Calculated properties

According to HSE06 ΔSCF on r²SCAN geometries, an O atom (neighbours Zn at 1.90 Å (which has 4 O), In at 2.18 Å (5 O), In at 2.22 Å (6 O), In at 2.40 Å (6 O)) in amorphous In-Zn-O with In:Zn = 2:1 (defect-free, quenched sample 7) (remark: not checked against measurements; a learned potential made the glass) has a core-level O 1s binding-energy shift (relative to its element's mean in the defect-free film) of 0.43 eV.

At the HSE06 level, O interstitial close to the Si(110)/SiO2 interface (0.5 Å into the Si from interface 2, bonded to 2 Si at charge 0) (remark: one site in one model; shallow levels aren't counted) shows a stable charge across the gap of Si of 0.00 e.

According to ωB97M-V/SMD//B3LYP-D4 with 12 explicit outer waters, aqueous [WO2F(OH)(H2O)2] + H⁺ + e⁻ ⇌ [WOF(OH)2(H2O)2] (remark: the method's mean absolute error on like measurements is 0.19 V) has a standard reduction potential vs SHE of -0.26 V.

At the PBE0-D3(BJ)/SMD//B3LYP-D4 level, the aqueous cleavage of the Si-O bond of SiF3-OSn(OH)3 (a cluster model of a silicate of Sn) by F⁻ (3 further explicit waters, etchant at 1 mol/L, associative path) (remark: this method missed its lab check; in ωB97M-V/SMD it lies below a neighboring minimum, so is no barrier from that side; includes the metal's uptake of water; the metal may hold too few waters; forms with a further bridge, which can be much lower, were left out) shows a Gibbs energy of the fourth transition state relative to the separated reactants (H transfer, 25 °C) of -58.4 kJ/mol.

At the rev-vdW-DF2 level, the reaction SiH3CH3* → CH3* + SiH3* on Si-terminated NbSi2(10-12) precovered with 16.3 F per nm² (1.53 nm² cell) (remark: this method missed its lab check on clean surfaces' barriers; the surface itself rearranges; the layer rearranges into a higher form than its reference, and a lower one may exist; the layer has a lower arrangement that the search missed; may include a further rebuilding of the surface; a lower path, on which other bonds change too, may exist) shows a reverse activation barrier from the separately adsorbed products of 3.89 eV.

At the HSE06 level, Ge on Ga's site next to interstitial F in wurtzite GaN (P63mc) (charge +1, spin 1/2, about C1 symmetry, nucleus: Ga with 4 N at 1.89 to 1.95 Å, 1.89 Å from the atom with the most spin) (remark: this charge is never the stable one; the isotropic part lacks core polarization) shows a principal ⁶⁹Ga hyperfine value (smallest in size) of -101 MHz, a principal ⁶⁹Ga hyperfine value (middle in size) of -107 MHz and a principal ⁶⁹Ga hyperfine value (largest in size) of -108 MHz.

At the r²SCAN+rVV10 level, a C atom (bonded to 3 H and C) of intact adsorbed EtI on adsorbate-free W(110) (coverage 0.88 per nm²) (remark: at best metastable, as a reacted form is lower) shows a shortest bond length C-H of 1.09 Å, a longest bond length C-H of 1.10 Å, a bond length C-C of 1.50 Å and a height above the adsorbate-free surface's top heavy atom of 3.8 Å.

According to r2SCAN, a Zn atom (bonded to 5 O; 3.90 Å from the defect) at an O vacancy with one H 3.6 Å away (charge -1; as H on metal; the missing O was bonded to 2 In and 1 Zn; the metals nearest to the vacant site are In at 1.6 Å, In at 2.1 Å, In at 2.2 Å, Zn at 2.6 Å and Zn at 3.1 Å) in amorphous indium gallium zinc oxide with an atomic ratio of In:Ga:Zn = 3:1:1 (remark: not checked against measurements; a learned potential made the glass; it may ionize in a larger cell; metals trap two of the electrons, and in HSE06 such forms are almost never as stable as charge +1; without the cell's charged background, about 0.2 eV higher per unit of positive charge; with the core hole its sign may differ) has an initial-state Zn 1s binding-energy shift (relative to its element's mean in the defect-free film) of -0.12 eV and an initial-state Zn 1s binding-energy shift (relative to the same atom without the defect) of 0.02 eV.

According to LC-ωPBE-D3(BJ)/SMD//B3LYP-D4 with no outer waters and a literature proton hydration energy, the reaction [Cu(C3H4N2)2(H2O)4]²⁺ ⇌ [Cu(C3H4N2)2(OH)(H2O)2]⁺ + H2O + H⁺ in aqueous solution (ligand, in any protonation state: imidazole) (remark: the same calculation in ωB97M-V/SMD missed its lab check; the method's mean absolute error on like measurements is 4.1 log units) has a pKa at 25 °C of 6.9.

At the PBEsol level, a single Hf adatom at a close-packed step of Au(100) (remark: the same calculation in r2SCAN+rVV10 missed its lab check on barriers; the adatom is metastable, as it's lower once it enters or rearranges the surface) shows a hopping barrier along the step's foot of 0.494 eV.

At the r²SCAN+rVV10 level, cubic (zinc blende) AlN with 2.08% cation substitution by Ti and 2.08% anion substitution by C (stress-free, one quasi-random Al47TiCN47 cell) (remark: not checked against measurements) shows a lattice constant a of 4.374 Å.

At the DD-RSH-CAM level, Ag in an interstitial position (Ag_i) in aluminium antimonide (F-43m) (remark: a lower state may be missing; the guest may have taken a host atom's site; this method missed its lab check) shows a lowest stable charge of -1 e.

According to transition-state theory with Eckart tunneling on r²SCAN-D4//ωB97X-D3(BJ), the gas-phase ligand exchange SnCl2 + GeH4 → SnHCl + GeH3Cl (remark: not checked against measurements) has a log10 of the rate constant in cm³ molecule⁻¹ s⁻¹ (100 °C, high-pressure limit) of -25.8, a log10 of the rate constant in cm³ molecule⁻¹ s⁻¹ (200 °C, high-pressure limit) of -23.1, a log10 of the rate constant in cm³ molecule⁻¹ s⁻¹ (300 °C, high-pressure limit) of -21.3 and a log10 of the rate constant in cm³ molecule⁻¹ s⁻¹ (400 °C, high-pressure limit) of -20.1.

According to r²SCAN+rVV10, a 6-atom copper nucleus on the clean InP(110) surface (unreacted with the surface) (remark: this method missed its lab check; may include a change of the surface itself; an atom lies within the surface; the two forms lie at unlike depths, so it's no preference of shape; rests on an intact structure that is metastable against reacting with the surface; the flat form isn't level) has an energy of the heaped or upright form less the flat-lying form of 0.25 eV.

At the r²SCAN ΔSCF level, a Ga atom (neighbours O at 1.84, 1.85, 1.87 and 1.89 Å; nearest metal Ga at 3.17 Å; 3.3 Å from the defect) at interstitial H (charge +1; as a hydroxyl; nearest metals Ga at 2.4 Å, Ga at 2.5 Å, Ga at 2.6 Å, Ga at 2.8 Å and Ga at 3.1 Å) in amorphous In-Ga oxide (In:Ga = 1:5) (remark: not checked against measurements; a learned potential made the glass; includes a lasting rearrangement of the glass; without the cell's charged background, about 0.2 eV higher per unit of positive charge) shows a core-level Ga 2p binding-energy shift (relative to its element's mean in the defect-free film) of 0.05 eV.

At the rev-vdW-DF2 level, Ni(CH2CHCH2)2 adsorbed on Ni-terminated δ-Ni2Si(100) (axes b < a < c) precovered with 5.7 Cl per nm² (1.05 nm² cell) (remark: this method missed its lab check on clean surfaces) shows an adsorption energy (negative if bound) of -1.68 eV.